formula; system; functional; remark; thermochemical threshold at 0 K [eV]
gas-phase dissociative electron attachment e⁻ + GeMe2(OMe)2 → GeMe(OMe)2⁻ + CH3; -; PBE0-D3(BJ)//ωB97X-D3(BJ); not checked against measurements; 1.45
gas-phase dissociative electron attachment e⁻ + TiCl3(NHtBu) → TiCl2(NHtBu) + Cl⁻; -; ωB97M-V//ωB97X-D3(BJ); not checked against measurements; 0.33
gas-phase dissociative ionization e⁻ + Sn(O)Me → SnMe⁺ + O + 2 e⁻; -; B2GP-PLYP-D3(BJ)//ωB97X-D3(BJ); not checked against measurements; 10.21
gas-phase ion-pair formation e⁻ + CoCl2(SMe2) → CoCl2⁻ + Me2S⁺ + e⁻; -; B2GP-PLYP-D3(BJ)//ωB97X-D3(BJ); "not checked against measurements; spin-contaminated"; 6.84
gas-phase dissociative electron attachment e⁻ + PMe2(NEt2) → PMe(NEt2) + CH3⁻; -; r²SCAN-D4//ωB97X-D3(BJ); not checked against measurements; 2.76
gas-phase dissociative electron attachment e⁻ + CpH → C5H5 (SMILES [C]1=CCC=C1) + H⁻; parent molecule: cyclopentadiene; B2GP-PLYP-D3(BJ)//ωB97X-D3(BJ); not checked against measurements; 4.41
gas-phase dissociative ionization e⁻ + BuPO3H2 → CH3CH2CH2CH2PO2OH⁺ (rearranged) + H + 2 e⁻; parent molecule: butylphosphonic acid; ωB97M-V//ωB97X-D3(BJ); not checked against measurements; 12.20
gas-phase EI fragmentation pathway IrHCl2 + e⁻ → IrHCl + Cl⁺ + 2e⁻; -; PBE0-D3(BJ)//ωB97X-D3(BJ); not checked against measurements; 16.84
electron-impact ion-pair formation from gas-phase VO(OH)2 giving V(OH)2⁺ and O⁻; -; B2GP-PLYP-D3(BJ)//ωB97X-D3(BJ); not checked against measurements; 12.48
dissociative electron attachment to gas-phase BeF2 yielding BeF⁻ + F; -; ωB97M-V//ωB97X-D3(BJ); not checked against measurements; 6.06
the gas-phase dissociative ionization e⁻ + Ni(CO)2(SMe2) → Ni(CO)(SMe2)⁺ + CO + 2 e⁻; -; B2GP-PLYP-D3(BJ)//ωB97X-D3(BJ); "not checked against measurements; the double hybrid and the other functionals disagree"; 9.58
the gas-phase dissociative ionization e⁻ + MeC≡CMe → CH3CC + CH3⁺ + 2 e⁻; parent molecule: 2-butyne; ωB97M-V//ωB97X-D3(BJ); -; 15.27
Sb⁻ + Cl channel of DEA to gaseous SbCl; -; PBE0-D3(BJ)//ωB97X-D3(BJ); not checked against measurements; 2.13
the gas-phase dissociative ionization e⁻ + SiH2(SMe) → SiH(SMe)⁺ + H + 2 e⁻; -; PBE0-D3(BJ)//ωB97X-D3(BJ); not checked against measurements; 10.65
gas-phase dissociative electron attachment e⁻ + Ge(NMe2) → Ge⁻ + NMe2; -; ωB97M-V//ωB97X-D3(BJ); not checked against measurements; 1.98
the gas-phase dissociative electron attachment e⁻ + GaCl(AsH3) → Ga(AsH3)⁻ + Cl; -; ωB97M-V//ωB97X-D3(BJ); not checked against measurements; 4.45
gas-phase EI fragmentation pathway CrF4 + e⁻ → CrF3 + F⁺ + 2e⁻; -; B2GP-PLYP-D3(BJ)//ωB97X-D3(BJ); not checked against measurements; 21.15
gas-phase dissociative electron attachment e⁻ + Nb(NtBu)F → Nb(NtBu)⁻ + F; -; B2GP-PLYP-D3(BJ)//ωB97X-D3(BJ); "not checked against measurements; spin-contaminated"; 5.27
fragmentation of an isolated SnF3(OH) molecule into SnF3⁻ and OH upon electron attachment; -; PBE0-D3(BJ)//ωB97X-D3(BJ); not checked against measurements; -0.55
the gas-phase dissociative ionization e⁻ + NiOBr → NiO⁺ + Br + 2 e⁻; -; ωB97M-V//ωB97X-D3(BJ); not checked against measurements; 12.01
gas-phase dissociative ionization e⁻ + BCl3(py) → BCl2(py) + Cl⁺ + 2 e⁻; py: pyridine; r²SCAN-D4//ωB97X-D3(BJ); not checked against measurements; 16.55
the gas-phase ion-pair formation e⁻ + SbCl2(NHMe) → SbCl2⁻ + NHMe⁺ (rearranged) + e⁻; -; B2GP-PLYP-D3(BJ)//ωB97X-D3(BJ); "not checked against measurements; a ground state's spin is unsure"; 6.78
the gas-phase dissociative electron attachment e⁻ + Si(OMe) → Si⁻ + OCH3; -; B2GP-PLYP-D3(BJ)//ωB97X-D3(BJ); not checked against measurements; 3.29
gas-phase dissociative ionization e⁻ + Ti(iPr)(OMe)3 → Ti(iPr)(OMe)2 + OCH3⁺ (rearranged) + 2 e⁻; -; B2GP-PLYP-D3(BJ)//ωB97X-D3(BJ); not checked against measurements; 11.80